First-principles data

We ran GGA-PBEsol on the W impurity on the (111) surface of Rh [Fm-3m] (vicinal (332) face without reconstruction, 12.3 Å terraces separated by close-packed B ledges (triangular microfacets), one W solute per 8.0 Å of ledge, incorporated in place of an edge Rh atom) and found that its vertical distance above the unrelaxed step edge is -0.17 Å, its lateral offset from the unrelaxed step edge toward the lower terrace is -0.16 Å and its minimum W-Rh distance is 2.45 Å. When a surface Hf atom (bonded to 6 O, and to N of the adsorbate; 1.8 Å below the adsorbate-free surface's top heavy atom; one of 2 alike) beside the adsorbed product of the step O-H* + ZrCp(NMe2)3 → O-Zr(C5H5)(NMe2)2* + HNMe2 on hydroxylated (-111) surface of monoclinic HfO2 with 2.3 terminal and 2.3 bridging OH groups per nm² (surface concentration Γ = 0.76 nm⁻²) is calculated with PBEsol ΔSCF on r²SCAN+rVV10 geometries (remark: its lab check passed, but had no case like this; the product may have lower forms; less sure for a transition metal in a compound), the ΔBE(Hf 4f7/2) vs. the substrate peak is -0.01 eV. We ran PBEsol on HSE06 geometries on Ag_Ga in wurtzite GaN (charge 0, spin 1, about Cs symmetry, nucleus: Ga with 4 N at 1.92 to 1.96 Å, 3.86 Å from the atom with the most spin, mean of 2 alike) (remark: the isotropic part lacks core polarization) and found that its A_iso(⁶⁹Ga) is -8.74 MHz and its axial hyperfine coupling constant b of ⁶⁹Ga (with A∥ = a + 2b) is 1.60 MHz. We ran harmonic transition-state theory on rev-vdW-DF2 on the reaction Ir(Me-amd)(CO)* → Ir(Me-amd)* + CO* on Si-terminated IrSi(011) (axes b < a < c) precovered with 15.3 Si per nm² (1.57 nm² cell, Me-amd: N,N'-dimethylacetamidinate) (remark: this method missed its lab check on clean surfaces' barriers; the surface itself rearranges; the layer is metastable) and found that its log10(kf/s⁻¹) at 200 °C is 4.0, its log10(kf/s⁻¹) at 300 °C is 5.8 and its log10(kf/s⁻¹) at 400 °C is 7.0. When Ge (Fd-3m) with O on 1.56% of the Ge sites (6.8×10²⁰ cm⁻³) (periodic array of neutral dopants, at the undoped r2SCAN lattice, site symmetry mm2, no spin-orbit coupling, conduction band edge taken at L) is calculated with HSE06 on r²SCAN geometries (remark: not checked against measurements; another form is close in energy, and other methods may prefer it), the shift on doping of the fourth-lowest level into which the valence band edge splits is 0.584 eV and the spectral weight of the fourth-lowest level into which the valence band edge splits is 15 %. When the second transition state in the aqueous oxidation of the Si-H bond of Si(OH)-H on an edge of a ten-atom cage cut from silicon and capped with H, as on a (100) face (a cluster model of silicon) by ClO⁻ (3 further explicit waters, etchant at 1 mol/L, multistep oxidation; at this point: H-O forms, Si-H breaks and O-Cl breaks) is calculated with B3LYP-D4/C-PCM, the Si–H(leaving group) distance is 1.565 Å and the magnitude of the imaginary wavenumber is 399 cm^-1. We ran harmonic transition-state theory on optB88-vdW//rev-vdW-DF2 on the reaction Sc(N(CH3)2)3* → Sc(N(CH3)2)2* + N(CH3)2* on Al/Sc-terminated Al3Sc(111) precovered with 3.4 CH3CH(CH2)CH3 per nm² (A = 2.03 nm²) (remark: the same calculation in rev-vdW-DF2 missed its lab check on clean surfaces' barriers; the saddle has no imaginary mode on a rigid slab; may be too fast, as any rise to the separated fragments isn't counted) and found that its log10(kf/s⁻¹) at 200 °C is -6.6, its log10(kf/s⁻¹) at 300 °C is -3.9, its log10(kf/s⁻¹) at 400 °C is -2.0 and its base-10 logarithm of the reaction probability per incident gas molecule at 300 °C, if not blocked by the layer is -12.4. When CoCl2 + CH4 → CoH(CH3)Cl2 (gas phase, oxidative addition) is calculated with r²SCAN-D4//ωB97X-D3(BJ) (remark: the same calculation in ωB97M-V missed its lab check on transition metals' reaction enthalpies; spin-contaminated; a species has a lower, rearranged form), the 298 K reaction enthalpy is 132.2 kJ/mol. We ran transition-state theory on r²SCAN+rVV10 on the reaction N-H* + SiH(NMe2)3 → N-SiH(NMe2)2* + HNMe2 (first ligand exchange) on NH2-covered α-cristobalite SiO2(101) (coverage 4.9 nm⁻²) (simulation cell of area 1.63 nm²) (remark: this method missed its lab check on barriers; the surface is metastable, as it has a lower form) and found that its base-10 logarithm of the forward reaction rate constant (s⁻¹) from the adsorbed complex at 100 °C is -7.8, its base-10 logarithm of the forward reaction rate constant (s⁻¹) from the adsorbed complex at 200 °C is -3.6, its base-10 logarithm of the forward reaction rate constant (s⁻¹) from the adsorbed complex at 300 °C is -0.9 and its base-10 logarithm of the forward reaction rate constant (s⁻¹) from the adsorbed complex at 400 °C is 1.0. We ran r²SCAN+rVV10 with HSE06 band edges on Mg_i in zinc-blende CdTe (remark: a further charge may be stable; a lower state may be missing) and found that its most positive stable charge state is 2 e and its minimum stable charge state is 0.00 e. We ran HSE06 on r²SCAN+rVV10 geometries on polar orthorhombic (Pca21) HfO2 with Mg on 6.25% of the cation sites and compensating vacancies on 3.12% of the O sites ((111) film at 0% biaxial strain, one quasi-random Hf30Mg2O62 cell, uniform polarization reversal with oxygen crossing the cation planes, through Pbcm) (remark: not checked against measurements) and found that its ferroelectric switching energy barrier is 192.6 meV per formula unit. We ran GGA-PBEsol on the band of the antisymmetric N-H stretch of NH2 bonded to Si (one mode per cell) at the reacting site after the step N-H* + HfI4 → N-HfI3* + HI on β-Si3N4(0001) with surface densities of 6.0 nm⁻² for NH2 and 6.0 nm⁻² for NH (simulation cell of 1.5 nm²) (remark: not checked against measurements; the product may have lower forms) and found that its absolute IR intensity A per cell (E-field perpendicular to the surface) is 2.3 km/mol. We ran HSE on Ga_Si in 3C-SiC (3C polytype, charge 0, spin 1/2, about C3v symmetry, nucleus: Si with 4 C at 1.86 to 1.90 Å, 1.86 Å from the atom with the most spin, mean of 3 alike) (remark: the isotropic part lacks core polarization) and found that its A_iso(²⁹Si) is 21.9 MHz and its ²⁹Si anisotropic HFCC A_aniso (A∥ = A_iso + 2A_aniso) is -0.79 MHz. When Pd segregant at the Σ11 (332)[1-10] STGB in fcc Cu (Cu substitutional site, 1.4 Å off the boundary plane, 1 solute/1.20 nm²) is calculated with r²SCAN (remark: this method missed its lab check), the solute segregation energy, referenced to a substitutional site in bulk Cu (negative values favour segregation) is -0.02 eV. When Ba on Si's site in diamond cubic Si [Fd-3m] (charge +1, 1 unpaired electron, Ba relaxed off the site, no free-carrier scattering, 1e20 defects/cm³) is calculated with r²SCAN + T-matrix and Boltzmann transport (remark: this method missed its lab check on dopants that give free carriers; leaves out scattering by the defect's spin or reorientation; rough, as an atom is too loosely held to be harmonic), the κ_lat at 300 K with boundary scattering (L = 20 nm) is 11.2 W m-1 K-1, the κ_lat at 300 K with boundary scattering (L = 100 nm) is 18.3 W m-1 K-1 and the κ_lat at 300 K with boundary scattering (L = 1000 nm) is 24.0 W m-1 K-1. When Ca_Zn in MgZn7Se8 [F-43m] (ordered compound, not a random alloy, Wyckoff site 4b, 4 × Se at d_avg = 2.47 Å) is calculated with HSE, the only thermodynamically stable charge state is 0.00 e. We ran r²SCAN with a full core hole on an O atom (neighbours Ga at 1.82 Å (which has 4 O), Ga at 1.96 Å (5 O), In at 2.04 Å (5 O)) in amorphous In-Ga oxide (In:Ga = 1:5) (defect-free, quenched sample 3, 1 eV broadening, energy scale calibrated to ZnO's measured peak) (remark: not checked against measurements; a learned potential made the glass) and found that its peak absorption cross section at the oxygen K edge (1st peak out of 2) is 0.95 Mb and its O K-edge XAS intensity at the top of peak 2 of 2 (as a cross section) is 0.97 Mb. We ran r²SCAN on InGaZnO4 (R3m) doped with niobium to 4.9×10²⁰ atoms/cm³ (4% of the gallium sites) (gallium and zinc occupying different crystal layers, neutral dopant superlattice, r2SCAN cell parameters of the undoped host, site symmetry m (Cs), SOC excluded) (remark: not checked against measurements) and found that its band velocity at the Fermi surface normalized to the undoped band's (corrected for the dopant array's band folding) is 0.98, its spectral weight of the band crossing EF after unfolding is 98 %, its site-projected band weight on Nb (Fermi surface) is 0.5 % and its band weight on replaced host atom (undoped, at FS) is 0.6 %. We ran r²SCAN with HSE06 band edges on Sc_Nb in ferroelectric LiNbO3 [R3c] (remark: less sure for a partly filled d or f shell; the carriers may be the host's own; a charge may not be stable; the host's gap is unsure) and found that its transition level ε(4+/2+) measured from the VBM is 0.83 eV and its transition level ε(4+/2+) measured down from the CBM is 4.20 eV. We ran RPBE on diffusion of the interstitial N along the Σ3 (112)[1-10] symmetric tilt grain boundary in CsCl-type RhAl (remark: not checked against measurements) and found that its segregation energy referenced to the identical defect in bulk RhAl (negative values favor segregation) is -1.84 eV. We ran RPBE on r²SCAN geometries on Pt diffusion via vacancies in NbSi2 [P6_222] (replacing silicon, with a silicon-site vacancy as its partner) (remark: not checked against measurements; activation energies built on it missed their lab check) and found that its activation energy for migration in the [001] direction is 0.88 eV, its upper bound on the 3D migration barrier is 1.03 eV and its energy of the highest solute–vacancy exchange transition state above the lowest-energy solute–vacancy pair is 0.75 eV. We ran B3LYP-D4/C-PCM on the third intermediate in the aqueous cleavage of the Si-N bond of SiF3-NHSiF3 (a cluster model of silicon nitride) by HF2⁻ (3 further explicit waters, etchant at 1 mol/L, associative path; at this point: adduct) and found that its Si–N(leaving group) distance is 1.803 Å, its silicon–oxygen distance in the new bond is 1.954 Å and its entering group–reaction centre–leaving group bond angle is 88 degrees. When an O atom (bonded to 3 Ga; 3.36 Å from the defect) at interstitial H (charge -1; as a hydroxyl; nearest metals Ga at 2.5 Å, Ga at 2.5 Å, Ga at 2.7 Å, Ga at 3.2 Å and Ga at 3.2 Å) in non-crystalline Ga2O3 is calculated with r²SCAN (remark: not checked against measurements; a learned potential made the glass; metals trap two of the electrons; without the cell's charged background, about 0.2 eV higher per unit of positive charge; with the core hole its sign may differ), the initial-state O 1s core-level binding energy shift relative to the O average in the defect-free film is -0.05 eV and the change in the atom's initial-state O 1s binding energy on introducing the defect is -0.58 eV. We ran PBEsol on HSE06 geometries on Al_Y in cubic Y2O3 [Ia-3] (charge +1, spin 1/2, on the Y site with 6 O at a mean 2.28 Å, about C1 symmetry, nucleus: O with 1 Al at 1.88 Å and 3 Y at 2.40 to 2.54 Å, 2.96 Å from the atom with the most spin) and found that its ¹⁷O Fermi contact term is -1.85 MHz, its electron–nuclear dipolar coupling constant T for ¹⁷O (A∥ = A_iso + 2T) is -9.31 MHz, its quadrupolar coupling constant χ of oxygen-17 is -2.05 MHz and its integrated spin magnetization in the atom's Voronoi volume is 0.060 electrons. We ran PBE0-D3(BJ)//ωB97X-D3(BJ) on the gas-phase dipolar dissociation e⁻ + YCl3·THF → YCl2·THF⁺ + Cl⁻ + e⁻ (thf: tetrahydrofuran) (remark: not checked against measurements) and found that its thermochemical threshold Eth(0 K) is 7.33 eV. We ran rev-vdW-DF2 on the copper–ligand dissociation step Cu(CH3CH(CH3)NC(CH3)NC(CH3)CH3)* → Cu* + CH3CH(CH3)NC(CH3)NC(CH3)CH3* on the Al/Cu-terminated θ-CuAl2(101) slab (remark: this method puts whole depositions too far uphill) and found that its ΔE of reaction with adsorbates at infinite separation is -0.23 eV. We ran LAK on r²SCAN geometries on a Ga atom (bonded to 4 O; 3.96 Å from the defect) at an O vacancy (charge +2; the missing O was bonded to 1 In and 2 Ga; nearest metals In at 2.4 Å, Ga at 2.5 Å, Ga at 2.6 Å, Ga at 2.8 Å and Ga at 3.2 Å) in amorphous In-Ga oxide (In:Ga = 1:2) (remark: such values missed their lab check; a learned potential made the glass; includes a lasting rearrangement of the glass) and found that its ⁷¹Ga QCC (C_Q) is 17.9 MHz. When Sc_Sn in rutile SnO2 [P4_2/mnm] (most favourable atomic arrangement for each defect charge) is calculated with HSEsol (remark: not checked against measurements), the transition level ε(0/−) measured from the VBM is 0.50 eV, the ∂(ε(0/-1) − E_VBM)/∂P is -4 meV/GPa and the pressure derivative of the (0/-1) level depth below the conduction-band minimum is 57 meV/GPa. When the aqueous acid–base equilibrium [WO2(C2H4NO2)(C2H5NO2)(OH)] ⇌ H⁺ + [WO3(C2H4NO2)(C2H5NO2)]⁻ (ligand, in any protonation state: glycinate) is calculated with LC-ωPBE-D3(BJ)/SMD//B3LYP-D4 with no outer waters and a literature proton hydration energy (remark: the same calculation in ωB97M-V/SMD missed its lab check; the method's mean absolute error on like measurements is 4.1 log units), the acid dissociation exponent at 25 °C is 7.2. When the removal of one surface atom as AlBr3(g) on initially bare amorphous Al2O3 surface at an adsorbed HBr coverage of 2.7 nm⁻² (cell area 1.11 nm²) is calculated with rev-vdW-DF2//r²SCAN+rVV10 (remark: not checked against measurements; a rebuilt layer, which a real surface needn't reach; an upper bound; one patch of a glass that a learned potential made), the ΔE_rem (minimum over sites found, any ligands supplied by the surface) is 6.78 eV. When heavily doped GaSb (F-43m) with 3.12% substitution of Ga by In ([In] = 5.5×10²⁰ cm⁻³) (ordered doping with neutral centers, lattice parameters constrained to undoped r2SCAN+rVV10 values, excluding spin-orbit coupling) is calculated with TASK on r²SCAN geometries (remark: not checked against measurements), the shift of the valence band maximum on doping, referenced to the host atomic cores is 0.014 eV, the spectral weight retained by the valence band edge is 99 %, the projection of the VBM state onto In is 0.9 %, the ΔE_CBM (doped minus undoped, host cores aligned) is 0.034 eV, the retained spectral weight at the conduction band minimum (CBM) is 99 % and the indium character of the conduction band edge is 0.4 %. When the reaction W-O + H2O → W-OH + H-O of one molecule with one W-O bond in glassy WO3 (once reacted, at one 1.84-Å bond, selected as giving a low product energy, whose attacked W carries 4 O and whose leaving O carries 2 W set at 122° to the bond) is calculated with r²SCAN+rVV10 (remark: a learned potential made the glass; its cells are open ones, with large voids), the q_Bader(attacked W) is 2.93 e, the Bader charge on the leaving O atom is -1.16 e, the Bader charge on the O atom of the molecule is -1.08 e and the Bader charge on the transferred H atom is 0.70 e.